Computed values

compound	case	method	remark	result
a-In–Ga–Zn–O with cation ratio In:Ga:Zn = 5:1:3	In atom (bonded to 4 O; to 5 O without the defect; 2.51 Å from the defect) at an O vacancy (charge +2; the missing O was bonded to 3 In and 1 Zn; nearest metals Zn at 2.2 Å, In at 2.4 Å, In at 2.5 Å, In at 2.6 Å and In at 3.0 Å)	DFT (r2SCAN)	not checked against measurements; a learned potential made the glass; without the cell's charged background, about 0.2 eV higher per unit of positive charge; with the core hole its sign may differ	initial-state In 1s binding-energy shift (relative to its element's mean in the defect-free film) 0.31 eV; initial-state In 1s binding-energy shift (relative to the same atom without the defect) 0.40 eV
ZnF2(110) + 1 ZnF2 unit	ligand transfer F* + HCl → Cl* + HF, which hands Cl to the added Zn atom (originally bonded to 5 F), in-plane supercell area: 1.65 nm2	ωB97M-V//r²SCAN+rVV10	r2SCAN+rVV10 missed its lab check on barriers; a more strongly bound state lies off this path; the product has a lower form	overall barrier (largest rise from any state to a later one, desorption included) 0.76 eV